With PBEsol, we obtain for LaYNi2C4 (Pmm2) (2 + 2 superlattice) a density of states within about 0.4 eV of the Fermi level of 0.389 states/eV per atom.
Calculations on MoVTeSSe2 (P3m1) (1 + 1 superlattice) with LDA yield a density of states within about 0.4 eV of the Fermi level of 0.404 states/eV per atom, a spin polarisation near the Fermi level of -14.05 % and a largest spin moment on one atom of 0.581 μB.
Calculations on ordered Hf0.5Zr0.5 (P-6m2, No. 187) (1 + 1 superlattice) with LDA yield a density of states within about 0.4 eV of the Fermi level of 1.041 states/eV per atom, a Drude plasma energy (mean over directions) of 3.781 eV, a Drude plasma energy (in the basal plane) of 3.842 eV, a Drude plasma energy (along c) of 3.655 eV, a resistivity times mean free path, ρλ (mean over directions) of 15.17 10⁻¹⁶ Ω m² and a resistivity times mean free path, ρλ (in the basal plane) of 16.00 10⁻¹⁶ Ω m².
Calculations on ordered Hf0.5Zr0.5Ta0.5Nb0.5S4 (Pm, No. 6) (2 + 2 superlattice) with LDA yield a density of states within about 0.4 eV of the Fermi level of 0.373 states/eV per atom.
Calculations on NbSc (P-6m2, No. 187) (1 + 1 superlattice) with r2SCAN yield a density of states within about 0.4 eV of the Fermi level of 1.082 states/eV per atom.
With PBEsol, we obtain for Pt2NiPdSi2 (P-4m2) (1 + 1 superlattice) a density of states within about 0.4 eV of the Fermi level of 0.425 states/eV per atom.
With LDA, we obtain for Ta3Ti (Cmmm, No. 65) a density of states within about 0.4 eV of the Fermi level of 1.559 states/eV per atom.
With PBE, we obtain for face-centered cubic iridium a density of states within about 0.4 eV of the Fermi level of 0.935 states/eV per atom.
Calculations on Ag3Au3Li2 (P-6m2, No. 187) (1 + 1 superlattice) with PW91 yield a density of states within about 0.4 eV of the Fermi level of 0.265 states/eV per atom.
With r2SCAN, we obtain for TaMoW6 (R-3m) (2 + 2 superlattice) a density of states within about 0.4 eV of the Fermi level of 0.389 states/eV per atom.
Calculations on ordered Hf0.5Zr0.5SSe0.5Te0.5 (Cm, No. 8) (1 + 1 superlattice) with r2SCAN yield a density of states within about 0.4 eV of the Fermi level of 0.156 states/eV per atom.
Calculations on ZrRu3C (Pm-3m) with MS2 yield a density of states within about 0.4 eV of the Fermi level of 0.332 states/eV per atom.
Calculations on As2Ba (P6/mmm, No. 191) with PBE+SOC yield a density of states within about 0.4 eV of the Fermi level of 0.463 states/eV per atom.
Calculations on CWZr (P3m1, No. 156) with PBEsol yield a density of states within about 0.4 eV of the Fermi level of 0.581 states/eV per atom.
With WC, we obtain for BaCuO2SrTe (P4mm, No. 99) (1 + 1 superlattice) a density of states within about 0.4 eV of the Fermi level of 0.294 states/eV per atom.
Calculations on ordered MgCu2Sn0.5Si0.5 (P-6m2, No. 187) (1 + 1 superlattice) with PBEsol yield a density of states within about 0.4 eV of the Fermi level of 0.242 states/eV per atom.
With PBE, we obtain for ordered Ta0.5Nb0.5Sb2 (P2/m, No. 10) (1 + 1 superlattice) a density of states within about 0.4 eV of the Fermi level of 0.225 states/eV per atom.
Experiment gives V (Im-3m) a plasma energy of 5.2 eV. Calculations on body-centered cubic vanadium with PBEsol yield a density of states within about 0.4 eV of the Fermi level of 1.570 states/eV per atom, a Drude plasma energy (mean over directions) of 8.436 eV and a resistivity times mean free path, ρλ (mean over directions) of 3.366 10⁻¹⁶ Ω m².
With PBE, we obtain for MoNbNi6 (Pmm2, No. 25) (1 + 1 superlattice) a density of states within about 0.4 eV of the Fermi level of 0.767 states/eV per atom.
With PBEsol, we obtain for Hf3Zr3C2N2 (R3) (1 + 1 superlattice) a density of states within about 0.4 eV of the Fermi level of 0.572 states/eV per atom.
With rSCAN, we obtain for PtSTe (P3m1, No. 156) a density of states within about 0.4 eV of the Fermi level of 0.236 states/eV per atom.
Calculations on CoNiAgCuSn4 (P2/m) (1 + 1 superlattice) with PBE yield a density of states within about 0.4 eV of the Fermi level of 0.594 states/eV per atom.
With SCAN, we obtain for IrMo4Nb2Pt (Pm, No. 6) a density of states within about 0.4 eV of the Fermi level of 0.969 states/eV per atom.
Calculations on HfN2Sc (P4/mmm, No. 123) (3 + 3 superlattice) with PBE yield a density of states within about 0.4 eV of the Fermi level of 0.204 states/eV per atom, a shear modulus (Hill average) of 170.2 GPa, a Young's modulus (Hill average) of 410.0 GPa, a Poisson's ratio (Hill average) of 0.204, a longitudinal speed of sound in a polycrystal of 7.134 km/s and a transverse speed of sound in a polycrystal of 4.349 km/s.